According to r²SCAN+rVV10, the reaction Ru(C6H6)(chd) → C12H13Ru* + H* (by C-H scission; Ru(C6H6)(chd) = (benzene)(1,3-cyclohexadiene)ruthenium) at a full inhibitor layer of aniline (bound by aniline → C6H6N* + ½ H2; 1.9 per nm²) on clean (0001) surface of ruthenium (1.57 nm² cell) (remark: not checked against measurements; a spectator ligand has slipped on or left its metal) has an energy change of reaction from isolated reactants to adsorbed products of -0.23 eV. According to RPBE//rev-vdW-DF2, the dissociation of adsorbed CH2CHCCH into adsorbed CHCHCCH and H on Mo(110) (remark: not checked against measurements) has a ΔE_rxn (species adsorbed separately) of -0.28 eV.